Computed values

α-Al2O3 in R-3c, Zn on Al's site next to interstitial H, charge +2, spin 1, about C1 symmetry, nucleus: O with 3 Al at 1.88 to 2.00 Å, 2.72 Å from the atom with the most spin by hybrid DFT (HSE06) => atomic p spin population ρp (PAW sphere) 0.626 electrons